harmonic transition-state theory on RPBE//rev-vdW-DF2 predicts that the *Al(N(CH<sub>3</sub>)<sub>2</sub>)2 + *TiF<sub>4</sub> → *Al(N(CH<sub>3</sub>)<sub>2</sub>)2F + *TiF<sub>3</sub> step over the Al-terminated γ-TiAl (110) facet (remark: may include the slab's own magnetism) has a log10 of the backward rate constant in site⁻¹ s⁻¹ at 300 °C and unit coverages of 10.9. harmonic transition-state theory on RPBE//rev-vdW-DF2 predicts that loss of one H atom from adsorbed SiHCl<sub>3</sub> to the surface, forming SiCl<sub>3</sub>* and H*, on Si-terminated WSi<sub>2</sub>(112) in the tetragonal phase has a log10 of the backward rate constant in site⁻¹ s⁻¹ at 300 °C and unit coverages of -3.8 and a log10 of the reactive uptake coefficient per gas-surface collision at T = 300 °C of -11.5. harmonic transition-state theory on rev-vdW-DF2 predicts that Al(CH<sub>3</sub>CH(CH<sub>2</sub>)CH<sub>3</sub>)2* + RhCl(CO)<sub>2</sub>* → Al(CH<sub>3</sub>CH(CH<sub>2</sub>)CH<sub>3</sub>)2Cl* + Rh(CO)<sub>2</sub>* on the Al/Rh-terminated RhAl(110) surface (remark: this method missed its lab check on barriers; an adsorbate has partly split) has a log10 of the backward rate constant in site⁻¹ s⁻¹ at 300 °C and unit coverages of 2.5. harmonic transition-state theory on r2SCAN+rVV10//rev-vdW-DF2 gives the step in which adsorbed Al(CH<sub>3</sub>)<sub>3</sub>Br and adsorbed TiBr<sub>3</sub> react to give adsorbed Al(CH<sub>3</sub>)<sub>2</sub>Br and adsorbed Ti(CH<sub>3</sub>)Br<sub>3</sub> on Al-terminated Al<sub>3</sub>Ti(110) (remark: the same calculation in rev-vdW-DF2 missed its lab check on barriers; an adsorbate has partly split; may include the slab's own magnetism; close to its periodic image, so may depend on the cell's size; the saddle is only one stage's, and another may be higher; DFT didn't follow the whole path) a log10 of the backward rate constant in site⁻¹ s⁻¹ at 300 °C and unit coverages of 6.5. harmonic transition-state theory on r2SCAN+rVV10//rev-vdW-DF2 gives AlF<sub>2</sub>I* → AlFI* + F* on Al/Ir-terminated IrAl(110) (remark: the same calculation in rev-vdW-DF2 missed its lab check on barriers) a log10 of the backward rate constant in site⁻¹ s⁻¹ at 300 °C and unit coverages of 10.1 and a log10 of the reactive uptake coefficient per gas-surface collision at T = 300 °C of 0.0. harmonic transition-state theory on RPBE//rev-vdW-DF2 gives the reaction SiF2* → SiF* + F* on Mo(110) precovered with 10.7 O per nm² (1.12 nm² cell) (remark: the layer has a lower arrangement that the search missed; the layer rearranges into a higher form than its reference, and a lower one may exist) a log10 of the backward rate constant in site⁻¹ s⁻¹ at 300 °C and unit coverages of 2.6. harmonic transition-state theory on optB88-vdW//rev-vdW-DF2 predicts that the MoSi<sub>2</sub>(10-11) surface reaction COOH* → CO<sub>2</sub>* + H* (hexagonal crystal structure, Si-terminated slab) (remark: the same calculation in rev-vdW-DF2 missed its lab check on barriers) has a log10 of the backward rate constant in site⁻¹ s⁻¹ at 300 °C and unit coverages of 3.2. harmonic transition-state theory on rev-vdW-DF2 predicts that the reaction TiCl4* + Si* → TiCl3* + SiCl* on Si-terminated C54-TiSi2(111) (remark: this method missed its lab check on barriers) has a log10 of the backward rate constant in site⁻¹ s⁻¹ at 300 °C and unit coverages of 6.1. harmonic transition-state theory on rev-vdW-DF2 gives the loss of I from Al(CH<sub>3</sub>CH(CH<sub>2</sub>)CH<sub>3</sub>)3I* to form Al(CH<sub>3</sub>CH(CH<sub>2</sub>)CH<sub>3</sub>)3* + I* on the Al<sub>3</sub>Sc(111) facet with a mixed aluminum–scandium top layer (remark: this method missed its lab check on barriers) a log10 of the backward rate constant in site⁻¹ s⁻¹ at 300 °C and unit coverages of 7.3. harmonic transition-state theory on optB88-vdW//rev-vdW-DF2 predicts that the reaction CCHC* → CHC* + C* on Ru(0001) precovered with 3.9 CN per nm² (simulation cell of 1.02 nm² in the surface plane) (remark: the same calculation in rev-vdW-DF2 missed its lab check on clean surfaces' barriers) has a log10 of the backward rate constant in site⁻¹ s⁻¹ at 300 °C and unit coverages of 5.8. harmonic transition-state theory on rev-vdW-DF2 gives cyclo[CH(SiI)CHCHCHCH]* → Cp(ads) + SiI* on the Si-terminated (10-12) surface of NbSi<sub>2</sub> (remark: this method missed its lab check on barriers; a pose with a barely broken bond is lower; the barrier may be too low, as DFT didn't follow the whole path) a log10 of the backward rate constant in site⁻¹ s⁻¹ at 300 °C and unit coverages of 5.8. harmonic transition-state theory on rev-vdW-DF2 gives the reaction SiH3OC(CH3)(CHC(CH3)(O))* → acac* + SiH3* on Rh(211) (acac: acetylacetonate) (remark: this method missed its lab check on barriers; a bond is so stretched that an adsorbate may be little more than its pieces; the path may rise further; it probably has a faster way to split; only an estimate, as no saddle converged; further bonds break past the saddle) a log10 of the backward rate constant in site⁻¹ s⁻¹ at 300 °C and unit coverages of -4.1.